First-principles data

- TaC (#225), F bound to the C vacancy, F with 6 Ta and 12 C neighbors, incl. vacancy formation, μ_F from HF with H2 released, μ_C from pure C: PBEsol on rescaled r2SCAN geometries (remark: not checked against measurements) solution energy (without zero-point energy) 1.44 eV, solution energy (with zero-point energy from r2SCAN) 1.36 eV